Simulation summary

Task: estimate the sX-LDA result for a sheet of Hf3Zr2S5Se5 in Cm (2 layers) (remark: doubtful).
Answer: electron affinity 5.39 eV

Q: What does hybrid DFT (HSE06) give for a neutral Mg-on-Se antisite in MgSe2 in R-3m (24-atom cell)?
A: The calculated widest gap near the Fermi level is 0.303 eV and the calculated gap between filled and empty levels is 0.303 eV.

Q: What does SevenNet-0 (machine-learned potential) give for FeNi$_{6}$ in Immm?
A: The shear modulus (Hill average) is 64.79 GPa, the Young's modulus (Hill average) is 174.0 GPa, the Poisson's ratio (Hill average) is 0.343, the longitudinal speed of sound in a polycrystal is 5.509 km/s, the transverse speed of sound in a polycrystal is 2.696 km/s and the elastic Debye temperature is 407.1 K.

Q: What does hybrid DFT (HSE06) give for a neutral P-on-Cu antisite defect (site 2 of 2) in Y$_{2}$Cu$_{2}$P$_{3}$ in P$\bar{1}$ (relative to the pure elements, supercell of 28 atoms) (remark: doubtful: it includes the strain energy of another functional's geometry)?
A: The formation energy is 2.78 eV.

Q: What does hybrid DFT (HSE06) give for Bi incorporated on the Te sublattice (site 4 of 4) in Ge$_{8}$SSe$_{3}$Te$_{4}$ in Pm (1/8 substitution)?
A: The calculated widest gap near the Fermi level is 0.522 eV and the calculated gap between filled and empty levels is 0.000 eV.

Q: What does DFT (PBEsol) give for Pt substituting for Au (next to 4 In and 4 Sb) in Au3In3BiSb2 in P3m1 (1 in 12) (remark: doubtful)?
A: The substitution energy is -0.88 eV.

Task: estimate the rev-vdW-DF2 result for a two-dimensional crystal of Ga$_{2}$SeS in R3m (layer count 1) (remark: doubtful).
Answer: ionization potential 6.12 eV

Task: estimate the DFT (PBEsol) result for a neutral missing La atom (next to 4 La and 12 Ni) in La$_{3}$Ni$_{8}$Au in Cm (36-site supercell).
Answer: density of states within about 0.4 eV of the Fermi level 0.866 states/eV per atom

Q: What does optB88-vdW give for a sheet of NbWS3Se in Pm (2 layers)?
A: The cleavage energy is 0.54 J/m2.

Task: estimate the MACE-MPA-0 (machine-learned potential) result for Sc$_{2}$CoRh$_{3}$Sn$_{2}$ in Fmmm.
Answer: transverse speed of sound in a polycrystal 2.411 km/s and elastic Debye temperature 317.2 K

Task: estimate the DFT (PBEsol) result for Sc6AlGaO in F-43m.
Answer: volume 18.3 Å³/atom

Task: estimate the HSEsol result for the (001) surface of Ag4Zn in C2/m (9.0 Å film) (remark: doubtful).
Answer: density of states within about 0.2 eV of the Fermi level 0.258 states/eV per atom

Q: What does hybrid DFT (HSE06) give for the (110) surface of Cs2SrZn2S4 in C2/m (11.8 Å film)?
A: The calculated smallest direct gap is 3.525 eV.

Task: estimate the DFT (r2SCAN) result for a neutral S-on-W antisite defect in K$_{3}$WS$_{4}$ in I$\bar{4}$3m (32-site supercell).
Answer: mean outward shift of the defect site's first shell of neighbours 0.097 Å and largest shift of a host atom 0.097 Å

Task: estimate the HISS result for Sr$_{2}$OTe(1 1 0) in Cmcm (12.2 Å thin film).
Answer: calculated band gap 2.71 eV

Task: estimate the DFT (r2SCAN) result for Ag substituting for Pt (site 3 of 5) in Pt12Ni3Cu in P4/mmm (4.17% Ag) (remark: doubtful).
Answer: net spin moment of the cell 8.123 μB